{"formula": "Hf0.5Zr0.5O2, tetragonal, S.G. P42/nmc, 6.25% of cation sites occupied by Ce", "case": "polar-phase (111) in-plane lattice, ε∥ = -1%, this phase in its lowest-energy epitaxial orientation, single quasirandom Hf15Zr15Ce2O64 supercell", "xc": "LDA", "remark": "not checked against measurements", "shortest pseudocubic lattice parameter [Å]": 5.026, "bpc (apc ≤ bpc ≤ cpc) [Å]": 5.034, "longest pseudocubic lattice parameter [Å]": 5.125}
{"formula": "antipolar orthorhombic (Pbca) ZrO2 with Y on 12.5% of the cation sites and compensating vacancies on 3.12% of the O sites, with the dopants filling adjacent cation planes in turn, normal to the polar phase's a axis", "case": "relaxed lattice, Zr28Y4O62 simulation cell", "xc": "LDA", "shortest pseudocubic lattice parameter [Å]": 5.047, "bpc (apc ≤ bpc ≤ cpc) [Å]": 5.075, "longest pseudocubic lattice parameter [Å]": 5.209}
{"formula": "Sc-substituted m-phase HfO2 (P21/c) with a Sc cation fraction of 12.5% and a compensating O-vacancy fraction of 3.12%", "case": "polar-phase (001) in-plane lattice, ε∥ = +2%, this phase in its lowest-energy epitaxial orientation, single quasirandom Hf28Sc4O62 supercell", "xc": "r2SCAN+rVV10", "remark": "not checked against measurements", "shortest pseudocubic lattice parameter [Å]": 5.122, "bpc (apc ≤ bpc ≤ cpc) [Å]": 5.130, "longest pseudocubic lattice parameter [Å]": 5.309}
{"formula": "HfO2 in the tetragonal P42/nmc phase with 3.12% aluminum and 3.12% vanadium substitution on the cation sublattice", "case": "zero external stress, random alloy modelled by one Hf30AlVO64 SQS", "xc": "r2SCAN+rVV10", "remark": "not checked against measurements; the tetragonal cell is distorted, and is tetragonal only on average", "shortest pseudocubic lattice parameter [Å]": 5.042, "bpc (apc ≤ bpc ≤ cpc) [Å]": 5.043, "longest pseudocubic lattice parameter [Å]": 5.180}
{"formula": "tetragonal HfO2 (P42/nmc)", "case": "at zero stress", "xc": "HSE06", "shortest pseudocubic lattice parameter [Å]": 5.058, "bpc (apc ≤ bpc ≤ cpc) [Å]": 5.058, "longest pseudocubic lattice parameter [Å]": 5.187}
{"formula": "antipolar orthorhombic (Pbca) HfO2 doped with 6.25 cat.% Ce", "case": "polar-phase (001) in-plane lattice, ε∥ = -3%, this phase in its lowest-energy epitaxial orientation, single quasirandom Hf30Ce2O64 supercell", "xc": "r2SCAN+rVV10", "remark": "not checked against measurements", "shortest pseudocubic lattice parameter [Å]": 4.895, "bpc (apc ≤ bpc ≤ cpc) [Å]": 5.094, "longest pseudocubic lattice parameter [Å]": 5.286}
{"formula": "polar orthorhombic (Pca21) Hf0.5Zr0.5O2 with Y on 6.25% of the cation sites and compensating vacancies on 1.56% of the O sites", "case": "polar-phase (111) in-plane lattice, ε∥ = -2%, this phase in its lowest-energy epitaxial orientation, single quasirandom Hf15Zr15Y2O63 supercell", "xc": "r2SCAN", "remark": "not checked against measurements", "shortest pseudocubic lattice parameter [Å]": 5.046, "bpc (apc ≤ bpc ≤ cpc) [Å]": 5.077, "longest pseudocubic lattice parameter [Å]": 5.226}
{"formula": "m-Hf0.5Zr0.5O2 (space group P21/c) with substitutional La at 3.12% and Al at 3.12% of cation sites plus charge-compensating vacancies at 1.56% of O sites", "case": "zero external stress, random alloy modelled by one Hf15Zr15LaAlO63 SQS", "xc": "r2SCAN+rVV10", "remark": "not checked against measurements", "shortest pseudocubic lattice parameter [Å]": 5.117, "bpc (apc ≤ bpc ≤ cpc) [Å]": 5.188, "longest pseudocubic lattice parameter [Å]": 5.298}
{"formula": "O-deficient, N-doped monoclinic ZrO2 (P21/c), 3.12% of anion sites holding N and 1.56% of O sites empty for charge neutrality", "case": "coherent with the polar phase's (001) plane at -2% biaxial strain, in its own energetically preferred orientation, Zr32O61N2 simulation cell", "xc": "r2SCAN+rVV10", "remark": "not checked against measurements", "shortest pseudocubic lattice parameter [Å]": 4.963, "bpc (apc ≤ bpc ≤ cpc) [Å]": 5.161, "longest pseudocubic lattice parameter [Å]": 5.384}
{"formula": "monoclinic (P21/c) Hf0.5Zr0.5O2 with Sc on 12.5% of the cation sites and Nb on 12.5% of the cation sites", "case": "stress-free, one quasi-random Hf12Zr12Sc4Nb4O64 cell", "xc": "r2SCAN", "remark": "not checked against measurements", "shortest pseudocubic lattice parameter [Å]": 5.106, "bpc (apc ≤ bpc ≤ cpc) [Å]": 5.177, "longest pseudocubic lattice parameter [Å]": 5.291}
{"formula": "antipolar orthorhombic (Pbca) HfO2 doped with 12.5 cat.% C", "case": "zero external stress, random alloy modelled by one Hf28C4O64 SQS", "xc": "LDA", "remark": "not checked against measurements", "shortest pseudocubic lattice parameter [Å]": 4.982, "bpc (apc ≤ bpc ≤ cpc) [Å]": 5.013, "longest pseudocubic lattice parameter [Å]": 5.175}
{"formula": "tetragonal (P42/nmc) Hf0.5Zr0.5O2 with V on 6.25% of the cation sites and N on 3.12% of the anion sites", "case": "stress-free, one quasi-random Hf15Zr15V2O62N2 cell", "xc": "LDA", "remark": "not checked against measurements", "shortest pseudocubic lattice parameter [Å]": 5.010, "bpc (apc ≤ bpc ≤ cpc) [Å]": 5.017, "longest pseudocubic lattice parameter [Å]": 5.129}
{"formula": "antipolar orthorhombic Pbca Hf0.5Zr0.5O2 with 3.12% uncompensated O vacancies on the O sites", "case": "zero external stress, random alloy modelled by one Hf16Zr16O62 SQS", "xc": "PBEsol", "remark": "not checked against measurements", "shortest pseudocubic lattice parameter [Å]": 5.008, "bpc (apc ≤ bpc ≤ cpc) [Å]": 5.039, "longest pseudocubic lattice parameter [Å]": 5.232}
{"formula": "cation-anion co-doped m-Hf0.5Zr0.5O2 (P21/c), Nb on 12.5% of cation sites, N on 6.25% of anion sites", "case": "zero external stress, random alloy modelled by one Hf14Zr14Nb4O60N4 SQS", "xc": "LDA", "remark": "not checked against measurements", "shortest pseudocubic lattice parameter [Å]": 5.052, "bpc (apc ≤ bpc ≤ cpc) [Å]": 5.136, "longest pseudocubic lattice parameter [Å]": 5.229}
{"formula": "tetragonal (P42/nmc) HfO2 with Er on 6.25% of the cation sites and compensating vacancies on 1.56% of the O sites", "case": "stress-free, one quasi-random Hf30Er2O63 cell", "xc": "PBEsol", "remark": "not checked against measurements", "shortest pseudocubic lattice parameter [Å]": 5.061, "bpc (apc ≤ bpc ≤ cpc) [Å]": 5.068, "longest pseudocubic lattice parameter [Å]": 5.145}
{"formula": "Mg-substituted m-phase Hf0.5Zr0.5O2 (P21/c) with a Mg cation fraction of 6.25% and a compensating O-vacancy fraction of 3.12%", "case": "polar-phase (111) in-plane lattice, ε∥ = +2%, this phase in its lowest-energy epitaxial orientation, single quasirandom Hf15Zr15Mg2O62 supercell", "xc": "PBEsol", "remark": "not checked against measurements", "shortest pseudocubic lattice parameter [Å]": 4.956, "bpc (apc ≤ bpc ≤ cpc) [Å]": 5.123, "longest pseudocubic lattice parameter [Å]": 5.289}
{"formula": "vacancy-compensated Ba-doped ZrO2 in the antipolar Pbca structure, 3.12% Ba on cation sites, 1.56% V_O on O sites", "case": "polar-phase (111) in-plane lattice, ε∥ = +3%, this phase in its lowest-energy epitaxial orientation, single quasirandom Zr31BaO63 supercell", "xc": "LDA", "remark": "not checked against measurements", "shortest pseudocubic lattice parameter [Å]": 5.077, "bpc (apc ≤ bpc ≤ cpc) [Å]": 5.118, "longest pseudocubic lattice parameter [Å]": 5.292}
{"formula": "La-substituted m-phase ZrO2 (P21/c) with a La cation fraction of 6.25% and a compensating O-vacancy fraction of 1.56%", "case": "polar-phase (111) in-plane lattice, ε∥ = 0%, this phase in its lowest-energy epitaxial orientation, single quasirandom Zr30La2O63 supercell", "xc": "r2SCAN+rVV10", "remark": "not checked against measurements; the monoclinic phase is strongly distorted", "shortest pseudocubic lattice parameter [Å]": 4.974, "bpc (apc ≤ bpc ≤ cpc) [Å]": 5.112, "longest pseudocubic lattice parameter [Å]": 5.316}
{"formula": "antipolar orthorhombic (Pbca) Hf0.5Zr0.5O2 doped with 6.25 cat.% Ge", "case": "polar-phase (111) in-plane lattice, ε∥ = -3%, this phase in its lowest-energy epitaxial orientation, single quasirandom Hf15Zr15Ge2O64 supercell", "xc": "r2SCAN+rVV10", "remark": "not checked against measurements", "shortest pseudocubic lattice parameter [Å]": 4.955, "bpc (apc ≤ bpc ≤ cpc) [Å]": 5.001, "longest pseudocubic lattice parameter [Å]": 5.179}
{"formula": "Ga-doped tetragonal (P42/nmc) ZrO2 with Ga on 12.5% of cation sites and compensating vacancies on 3.12% of O sites", "case": "polar-phase (001) in-plane lattice, ε∥ = -2%, this phase in its lowest-energy epitaxial orientation, single quasirandom Zr28Ga4O62 supercell", "xc": "r2SCAN", "remark": "not checked against measurements; the tetragonal cell is distorted, and is tetragonal only on average", "shortest pseudocubic lattice parameter [Å]": 4.953, "bpc (apc ≤ bpc ≤ cpc) [Å]": 5.177, "longest pseudocubic lattice parameter [Å]": 5.183}
{"formula": "m-phase ZrO2 (P21/c), Y dopant at 6.25% of cation sites, O vacancies at 1.56% (charge-compensating) and 1.56% (uncompensated) of O sites", "case": "zero external stress, random alloy modelled by one Zr30Y2O62 SQS", "xc": "LDA", "remark": "not checked against measurements", "shortest pseudocubic lattice parameter [Å]": 5.119, "bpc (apc ≤ bpc ≤ cpc) [Å]": 5.178, "longest pseudocubic lattice parameter [Å]": 5.264}
{"formula": "monoclinic Hf0.5Zr0.5O2 (P21/c)", "case": "polar-phase (011) in-plane lattice, ε∥ = -3%, this phase in its lowest-energy epitaxial orientation, single quasirandom Hf16Zr16O64 supercell", "xc": "LDA", "remark": "not checked against measurements", "shortest pseudocubic lattice parameter [Å]": 5.042, "bpc (apc ≤ bpc ≤ cpc) [Å]": 5.116, "longest pseudocubic lattice parameter [Å]": 5.336}
{"formula": "monoclinic (P21/c) HfO2 with La on 3.12% of the cation sites, Gd on 3.12% of the cation sites and compensating vacancies on 1.56% of the O sites", "case": "stress-free, one quasi-random Hf30LaGdO63 cell", "xc": "r2SCAN+rVV10", "remark": "not checked against measurements", "shortest pseudocubic lattice parameter [Å]": 5.112, "bpc (apc ≤ bpc ≤ cpc) [Å]": 5.215, "longest pseudocubic lattice parameter [Å]": 5.278}
{"formula": "polar orthorhombic (Pca21) Hf0.5Zr0.5O2 with Sc on 6.25% of the cation sites and compensating vacancies on 1.56% of the O sites", "case": "polar-phase (001) in-plane lattice, ε∥ = +3%, this phase in its lowest-energy epitaxial orientation, single quasirandom Hf15Zr15Sc2O63 supercell", "xc": "LDA", "remark": "not checked against measurements", "shortest pseudocubic lattice parameter [Å]": 4.895, "bpc (apc ≤ bpc ≤ cpc) [Å]": 5.146, "longest pseudocubic lattice parameter [Å]": 5.343}